DFT results

LaPd4Si12 in Im-3 | r²SCAN | second-order elastic constant C11: 153 GPa | second-order elastic constant C12: 110 GPa | second-order elastic constant C44: 3.2 GPa
tetragonal FeMg30CuO32 in P4/mmm, #123 | r2SCAN+U | cell volume per atom: 9 Å³/atom
FePd4Cu5 in P4/mmm | r²SCAN | abs. cross section per particle volume (small sphere in water, 400–700 nm): 17 μm²/μm³ | abs. cross section per particle volume (small sphere in water, 700–1350 nm): 4.4 μm²/μm³
montroydite (HgO) in Pnma | r2SCAN with spin–orbit coupling | r2SCAN+SOC band gap: 1.49 eV [measured: band gap = 2.2 eV]
monoclinic silver chromite in P2/c, #13 | r2SCAN+U shifted to the HSE06 gap | RI (long-wavelength limit): 2.43 | ion-clamped dielectric constant: 5.92 | n(589 nm): 2.57 | double refraction at long wavelengths: 0.094 | birefringence Δn at 589 nm: 0.105 | constringence: 14
trigonal IrLaF6 in P-31c, #163 | r2SCAN shifted to the HSE06 gap | ordinary refractive index at 589 nm: 1.61 | refractive index along the c axis at 589 nm: 1.63
La5Ru2Pd in I4/mcm | r²SCAN | interband ε2 at 3 eV: 15 | interband ε2 at 5 eV: 6.3
orthorhombic IrCu2O6 in Pnnm, #58 | r²SCAN | abs. cross section per particle volume (small sphere in water, 400–700 nm): 30 μm²/μm³ | abs. cross section per particle volume (small sphere in water, 700–1350 nm): 5.8 μm²/μm³
tetragonal GaLi2BO4 in I-4, #82 | r²SCAN | electron effective mass: 0.56 m_0
monoclinic In3AgCa6 in P21/m, #11 | r²SCAN | EFG tensor eigenvalue Vzz for Ag: 4.16 ×10²¹ V/m² | electric field gradient asymmetry η at the silver nucleus: 0.36
triclinic ZrSrLi2Cl8 in P-1, #2 | r2SCAN+rVV10 | electron DOS effective mass: 4.5 m_0 | 300 K effective density of conduction-band states NC: 2.4e+20 cm^-3 | energy of the next conduction band above the lowest one: 0.13 eV | hole eff. mass: 3.7 m_0 | hole DOS mass mdh: 4.2 m_0 | effective density of states in the valence band at 300 K: 2.1e+20 cm^-3
YMgRhAg in F-43m | r²SCAN | bulk modulus B: 92 GPa
Ba2Ag5BiS6 in C2/m | r2SCAN shifted to the HSE06 gap | theoretical blueshift of the absorption onset from the bandgap: 0.39 eV | energy at which direct absorption first reaches 10 per micrometre: 2.86 eV | direct optical absorption coefficient α at λ = 589 nm: 0.00 per μm | ideal PCE at 0.5 μm absorber thickness (direct transitions only): 12.7 %
SrCa3Sn4O12 in Pm | r²SCAN | me* (2° from [001]): 0.38 m_0 | me*[010]: 0.42 m_0 | effective mass of electrons at an angle of 2° to the normal of the (100) plane: 0.45 m_0
C13H6O4S5 in Cm | r2SCAN+rVV10 | average partial charge on carbon by Bader partitioning: 0.18 e | average partial charge on hydrogen by Bader partitioning: 0.14 e | average partial charge on oxygen by Bader partitioning: -1.16 e | average partial charge on sulfur by Bader partitioning: 0.28 e
trigonal barium nitride in P-3m1, #164 | r2SCAN+rVV10 | n(Ba 5p) per atom summed over filled states: 5.9 | barium 5p band centre (filled states only, Fermi level at zero): -12.45 eV | n(N 2p) per atom summed over filled states: 4.6 | nitrogen 2p band centre (filled states only, Fermi level at zero): -0.79 eV